First-principles data

Crystal & Symmetry & System & Method & Remark & Result \\
\hline
Sr$_3$Pd$_3$Si & P-1 & neutral Pd vacancy (next to 3 Si), supercell size: 28 atoms & vdW-DF3-opt1 & - & DOS within ~0.4 eV of E$_F$ 0.508 states/eV per atom \\
TiAgCuAl9 & P4mm & neutral Ag-on-Al antisite (next to 8 Al and 4 Ti), 24-atom cell & r2SCAN+SOC & - & DOS within ~0.4 eV of E$_F$ 0.417 states/eV per atom \\
Mo$_5$Ge$_3$C & P6$_3$/mcm & - & DFT-HSE06 & - & DOS within ~0.4 eV of E$_F$ 0.506 states/eV per atom \\
Ba2Nb5O9 & P4/mmm & - & BEEF-vdW & - & DOS within ~0.4 eV of E$_F$ 0.202 states/eV per atom \\
Nb$_3$B$_2$ & P4/mbm & - & WC & - & DOS within ~0.4 eV of E$_F$ 0.330 states/eV per atom \\
Zr$_3$Ti$_3$NbN$_7$ & Cm & H-on-N substitution (site 1 of 7), substitution level 1/21 & DFT-r2SCAN & - & DOS within ~0.4 eV of E$_F$ 0.388 states/eV per atom \\
Y$_4$Cu$_2$ZnGa & R-3m & neutral Ga-on-Y antisite defect (next to 4 Cu, 1 Ga and 3 Zn), supercell size: 32 atoms & DFT (LDA) & - & DOS within ~0.4 eV of E$_F$ 0.821 states/eV per atom \\
MnFeB2 & Amm2 & neutral Fe-on-Mn antisite, 24-atom cell & DFT-PBEsol & - & DOS within ~0.4 eV of E$_F$ 0.636 states/eV per atom; spin polarization around the Fermi energy -27.52 %; total magnetization of the cell 17.47 μ_B; maximum local spin moment 1.689 μ_B \\
YZrCo$_2$ & P4/mmm & W-on-Zr substitution, substitution level 1/8 & DFT-r2SCAN & - & DOS within ~0.4 eV of E$_F$ 0.489 states/eV per atom; spin polarization around the Fermi energy 39.80 %; total magnetization of the cell 12.81 μ_B; maximum local spin moment 1.389 μ_B \\
Mg$_7$Au & Fm-3m & neutral N interstitial, supercell size: 64 atoms & r2SCAN+D3(BJ)-ATM & doubtful: the cell's symmetry or starting geometry may have kept it from a lower structure & DOS within ~0.4 eV of E$_F$ 0.388 states/eV per atom \\
Cu6Zn6In & C2/m & neutral Cu vacancy (site 2 of 2), 26-atom cell & DFT-r2SCAN & - & DOS within ~0.4 eV of E$_F$ 0.247 states/eV per atom \\
PdNi2Ge4 & R-3m & Pt substituting for Ni, 1 in 8 & DFT-r2SCAN & - & DOS within ~0.4 eV of E$_F$ 0.334 states/eV per atom \\
Ti$_3$IrO & I4/mcm & - & HISS & - & DOS within ~0.4 eV of E$_F$ 0.430 states/eV per atom \\
RhNiSi2 & P4mm & Sb substituting for Si (next to 4 Ni, 2 Rh and 4 Si), 1 in 16 & DFT-PBEsol & - & DOS within ~0.4 eV of E$_F$ 0.338 states/eV per atom \\
IrNiCu4Ag & Cm & - & DFT-PBEsol & - & DOS within ~0.4 eV of E$_F$ 0.708 states/eV per atom; mixing energy relative to IrNiCu$_5$ and IrNiAg$_5$ in the Cm structure 46.91 meV/atom \\
Ta$_4$Al$_5$ & I4/mmm & - & r2SCAN+SOC & - & DOS within ~0.4 eV of E$_F$ 0.369 states/eV per atom \\